DFT results

amorphous In-Ga-Zn oxide (In:Ga:Zn = 2:1:1), O atom (bonded to 2 In and 2 Zn at 1.93 to 2.33 Å), defect-free, quenched sample 1 by r2SCAN with semicore states (remark: such values missed their lab check; a learned potential made the glass; the sign means little, as η is near 1) -> quadrupole coupling C_Q of ¹⁷O 2.19 MHz